DFT results

PBEsol ΔSCF on r2SCAN+rVV10 geometries gives a surface O atom (bonded to Si, and to Si of the adsorbate; 0.4 Å below the adsorbate-free surface's top heavy atom) beside the adsorbed product of the step O-H* + SiH(NMe2)3 → O-SiH(NMe2)2* + HNMe2 on amorphous SiO2 surface at a coverage of 4.1 OH per nm² (areal coverage of 0.69 per square nanometer) (remark: its lab check passed, but had no case like this; one small patch, and a learned potential made the glass; the surface is metastable, as it has a lower form; the product may have lower forms) an EB(O 1s) (adsorbate-free surface E_vac = 0, calibrated to one experimental line) of 538.02 eV and a ΔBE(O 1s) vs. the substrate peak of -0.14 eV.